First-principles data

r2SCAN gives BaNi2P4 in I4/mmm a Fermi-level density of states of 0.37 per eV per atom. r²SCAN shifted to the HSE06 gap predicts that MgAl₂SnO₆ in R3 has a direct absorption onset at α = 1 μm⁻¹ of 5.26 eV, a theoretical offset of the absorption onset above the band gap of 0.10 eV, a direct absorption onset at α = 10 μm⁻¹ of 5.91 eV, a direct absorption coefficient at 589 nm of 0.00 per μm and an ideal solar cell efficiency for a 0.5 μm thick absorber with direct absorption only of 0.0 %.